DFT results

crystal & symmetry & case & method & remark & result \\
\hline
Q³ α-cristobalite SiO$_2$(101) surface (4.9 SiOH nm⁻²) & - & band of the O-H stretch of weakly hydrogen-bonded OH bonded to Si (the higher in wavenumber of 2 such; one mode per cell) at the reacting site before the step Mg-O-H* + Hf(NMe2)4 → Mg-O-Hf(NMe2)3* + HNMe2 (earlier: MgCp2 binds at O-H and loses Cp as CpH, then H2O replaces the grafted group's Cp with OH, releasing CpH), supercell cross-section 1.6 nm² & PBEsol & such values missed their lab check in r2SCAN+rVV10; other bonds also changed, which the equation doesn't show & harmonic vibrational wavenumber ν̃ 3519 1/cm \\
4H-SiC(0001) with 1 ML of H atop the surface Si atoms & - & band of the antisymmetric C-H stretch of CH3 bonded to N (the 3rd highest in wavenumber of 3 such; 6 modes per cell) at the reacting site after the step Si-H* + Hf(NMe2)4 → Si-Hf(NMe2)3* + HNMe2, supercell cross-section 1.0 nm² & rev-vdW-DF2 & the product may have lower forms & harmonic freq. (intensity-weighted avg.) 2901 1/cm \\
β-Si3N4(0001) with 6.0 NH2 and 6.0 NH per nm² & - & band of the N-H stretch of hydrogen-bonded NH2 bonded to Hf and Si (the lower in wavenumber of 2 such; one mode per cell) at the reacting site before the step N-HfCl2(NH2)* + NH3 → N-HfCl(NH2)2* + HCl (earlier: HfCl4 binds at N-H and loses Cl as HCl, then NH3 replaces the grafted group's Cl with NH2, releasing HCl), 1.5 nm² cell & PBEsol & such values missed their lab check in r2SCAN+rVV10 & harmonic vibrational wavenumber ν̃ 3000 1/cm \\
OH-terminated α-Al$_2$O$_3$(0001) with 15.3 bridging OH nm⁻² & - & band of the scissor of CH2 bonded to C and Ru (one mode per cell) at the reacting site after the step Ru(dmbd)(CO)3 → Ru(dmbd)(CO)2* + CO (dmbd = 2,3-dimethylbutadiene), supercell cross-section 1.4 nm² & PBEsol & such values missed their lab check in r2SCAN+rVV10; the product may have lower forms & harmonic vibrational wavenumber ν̃ 1429 1/cm \\
(2×2)-O/Ru(0001), 0.25 ML in hcp hollow sites & - & band of the antisymmetric deformation of CH3 bonded to three Ru (the lower in wavenumber of 2 such; one mode per cell) at the reacting site after the step AlMe3 → AlMe2* + Me*, supercell cross-section 1.0 nm² & PBEsol & such values missed their lab check in r2SCAN+rVV10; the product may have lower forms & harmonic vibrational wavenumber ν̃ 1168 1/cm \\
baddeleyite-type hafnium(IV) oxide & - & silicon on the hafnium site complexed with scandium on the hafnium site (Si$_\text{Hf}$–Sc$_\text{Hf}$), charge -2, C1 symmetry, local vibrational mode: the 2nd highest of 2, mainly a stretch of O-Si & PBEsol at r2SCAN's lattice & its lab check passed, but had no case like this; may lie within the host's longitudinal optical band & ω$_{harm}$ 793 1/cm \\
clean Mo(110) surface & - & band of the antisymmetric Si-F stretch of F bonded to Mo and Si (one mode per cell) at the reacting site before the step F* + SiF3* → SiF4 (earlier: SiF4 dissociates at its bond to F), supercell cross-section 1.1 nm² & rev-vdW-DF2 & such values missed their lab check in r2SCAN+rVV10 & harmonic vibrational wavenumber ν̃ 669 1/cm \\
diamond-cubic germanium & Fd$\bar{3}$m, #227 & fluorine at an interstitial site complexed with aluminum at a substitutional site (F$_\text{i}$–Al$_\text{Ge}$), at the measured lattice, charge 0, C1 but nearly Cs symmetry, local vibrational mode: the 2nd highest of 4, an asymmetric Ge-Al-Ge stretch & HSE06 & the cell may be too small & harmonic vibrational frequency (64-site supercell, single k-point) 412 1/cm \\
H-terminated Si(100)-(2×1) (one H per dimer atom) & - & gain peak (mostly the symmetric C-H stretch of CH2 bonded to two C) in the infrared difference spectrum (after less before, reacting groups only, field normal to the surface, 20 cm-1 line width) of the step Si-H* + Ru(EtCp)(dmpd) → Si-Ru(EtCp)* + Hdmpd (dmpd = 2,4-dimethylpentadienyl), supercell cross-section 1.2 nm² & r2SCAN+rVV10 & the product may have lower forms & harmonic vibrational wavenumber ν̃ 2979 1/cm \\
bare Ir(111) & - & band of the rock of CH3 bonded to N (the 2nd highest in wavenumber of 3 such; one mode per cell) at the reacting site after the step SiMe3* → SiMe2* + Me* (earlier: SiMe3(NMe2) dissociates at its bond to NMe2), 1.0 nm² cell & r2SCAN+rVV10 & such values missed their lab check in r2SCAN+rVV10; the product may have lower forms & harmonic vibrational wavenumber ν̃ 1125 1/cm; harmonic freq. (deuterated, H → D) 921 1/cm \\
amorphous InGaZnO$_4$ with no adsorbates & - & band of the Ga-C stretch of CH3 bonded to Ga (one mode per cell) at the reacting site after the step AlMe2* → AlMe* + Me* (earlier: AlMe3 monomer dissociates at its bond to Me), supercell cross-section 1.2 nm² & rev-vdW-DF2 & such values missed their lab check in r2SCAN+rVV10; one small patch, and a learned potential made the glass; the product may have lower forms & harmonic vibrational wavenumber ν̃ 574 1/cm \\